DFT results

ωB97M-V/SMD//B3LYP-D4 run on intermediate in the aqueous cleavage of the Si-Br bond of Si(SiH3)3-Br (a cluster model of silicon after a halogen's etch) by HF2⁻, 6 further explicit waters, etchant at 1 mol/L, associative path; at this point: adduct finished: Si-Br Wiberg bond order (bond to the leaving group) = 0.27, net atomic charge of the silicon centre from intrinsic atomic orbitals = 0.42 e, IAO charge on the leaving Br = -0.69 e, WBI(Si–F, new bond) = 0.44